Calculated properties

| compound | space group | functional | remark | result |
|---|---|---|---|---|
| triclinic Cr1 Ho2 O2 S4 | P-1 | r2SCAN+rVV10 | 4f moments left out; the magnetic order is undecided | total magnetic moment per atom 0.30 μ_B/atom |
| monoclinic Ag2 Nb1 O6 Sb1 | C2/m | SCAN | - | mass per unit volume 6.19 g cm⁻³ |